DFT results

With r2SCAN+rVV10, we obtain for Cd3PbS2Se2 [I4/mmm] (remark: doubtful: it includes the strain energy of another functional's geometry) an excess enthalpy over a mechanical mixture of P4/mmm Pb₂SSe and P4/mmm Cd₂SSe of 22.24 meV per atom.